Q: What does HSE06 give for the point defect Zn_{C} in 4H-silicon carbide (No. 186) (on the 2b site with 4 Si neighbours at a mean 1.88 Å) (remark: a further charge may be stable)?
A: The highest stable charge is 4 e and the lowest stable charge is -2 e.